DFT results

Crystal & Symmetry & System & Theory & Remark & Result \\
\hline
Pt-Cu compound PtCu & Pm-3m & - & LDA & - & density of states within about 0.2 eV of the Fermi level 1.042 states/eV per atom; mean Fermi velocity 3.218 10⁵ m/s; energy relative to the P3m1 structure 6.82 meV/atom \\
Mo-Al compound MoAl$_2$ & Fm-3m & - & AM05 & - & density of states within about 0.2 eV of the Fermi level 1.273 states/eV per atom; mean Fermi velocity 3.342 10⁵ m/s; largest spin moment on one atom 0.000 μB \\
titanium nickel silicide (TiNiSi$_2$) & Pmn2$_1$ & (001)-plane biaxial strain: +0.8% & PBE & - & density of states within about 0.2 eV of the Fermi level 0.371 states/eV per atom \\
manganese platinum nickel antimonide (Mn$_3$PtNi$_2$Sb$_3$) & P3m1 & - & PBE & - & density of states within about 0.2 eV of the Fermi level 0.246 states/eV per atom; spin polarisation near the Fermi level 92.07 %; largest spin moment on one atom 3.663 μB \\
PtInAl & F-43m & - & r²SCAN & - & density of states within about 0.2 eV of the Fermi level 0.365 states/eV per atom; mean Fermi velocity 11.33 10⁵ m/s \\
GaAl3As4 & P2/m & +1% biaxial strain in the (100) plane & PBE & - & density of states within about 0.2 eV of the Fermi level 0.302 states/eV per atom; energy relative to the unstrained cell 1.564 meV/atom; mean in-plane stress, positive in tension 1.238 GPa \\
W-Mo compound WMo & Pmmm & (100)-plane biaxial strain: -1.5% & PW91 & - & density of states within about 0.2 eV of the Fermi level 0.543 states/eV per atom \\
Cu-Sn-Au-Bi compound CuSn$_4$AuBi$_4$ & C2 & (001)-plane biaxial strain: +0.8% & PBE & - & density of states within about 0.2 eV of the Fermi level 0.525 states/eV per atom; energy relative to the unstrained cell 0.926 meV/atom; mean in-plane stress, positive in tension 0.622 GPa \\
Nb4C3 & R-3m & - & LDA & - & density of states within about 0.2 eV of the Fermi level 0.388 states/eV per atom \\
hafnium titanium nitride (HfTi$_2$N$_3$) & P-3m1 & - & r²SCAN & - & density of states within about 0.2 eV of the Fermi level 0.354 states/eV per atom \\
IrNi$_3$Ge$_2$Si$_2$ & Pm & (001)-plane biaxial strain: +1% & PBE & - & density of states within about 0.2 eV of the Fermi level 0.298 states/eV per atom; energy relative to the unstrained cell 2.031 meV/atom; mean in-plane stress, positive in tension 2.431 GPa \\
Ti-Mo compound TiMo$_7$ & C2/m & -3% strain along the [001] axis, no transverse cell relaxation & LDA & - & density of states within about 0.2 eV of the Fermi level 0.494 states/eV per atom; uniaxial stress, positive in tension -13.89 GPa \\
MoSiC$_2$ & P3m1 & (0001) biaxial strain, ε$_∥$ = +2.4%, ε$_⊥$ = 0 & LDA & - & density of states within about 0.2 eV of the Fermi level 0.315 states/eV per atom; mean Fermi velocity 3.316 10⁵ m/s \\
Ag-Ni compound Ag$_2$Ni$_3$ & R-3m & - & AM05 & - & density of states within about 0.2 eV of the Fermi level 1.873 states/eV per atom; largest spin moment on one atom 0.002 μB \\
cadmium indium tin oxide (CdIn$_2$SnO$_6$) & P-6m2 & - & rev-vdW-DF2 & - & density of states within about 0.2 eV of the Fermi level 0.094 states/eV per atom \\
lead germanide (PbGe$_5$) & I-4m2 & - & PBE & - & density of states within about 0.2 eV of the Fermi level 0.090 states/eV per atom \\
Ca3Pb & Pm-3m & -1.6% uniaxial strain along [001] & AM05 & doubtful & density of states within about 0.2 eV of the Fermi level 0.287 states/eV per atom \\
titanium zirconium tantalum silicide (TiZr$_2$TaSi$_4$) & Pmm2 & - & r²SCAN & - & density of states within about 0.2 eV of the Fermi level 0.500 states/eV per atom \\
Ti-Ag compound TiAg & Pm-3m & in the MgAg lattice & PW91 & - & density of states within about 0.2 eV of the Fermi level 0.947 states/eV per atom; mean Fermi velocity 2.909 10⁵ m/s; spin polarisation near the Fermi level 16.72 %; largest spin moment on one atom 1.023 μB \\
In$_2$PSb & R3m & - & PBEsol & - & density of states within about 0.2 eV of the Fermi level 0.063 states/eV per atom \\
Sr-Pt compound SrPt$_2$ & Fd-3m & in the BaPt$_2$ lattice & PBE & - & density of states within about 0.2 eV of the Fermi level 0.690 states/eV per atom \\
HgPbSTe & P4/mmm & at 1.5 GPa & r²SCAN & - & density of states within about 0.2 eV of the Fermi level 0.333 states/eV per atom \\
barium copper ruthenium arsenide (BaCuRuAs$_2$) & I-4m2 & - & LAK & - & density of states within about 0.2 eV of the Fermi level 0.663 states/eV per atom \\
ZrTiSi2 & Pmmm & - & optB88-vdW & - & density of states within about 0.2 eV of the Fermi level 0.544 states/eV per atom; mean Fermi velocity 4.001 10⁵ m/s \\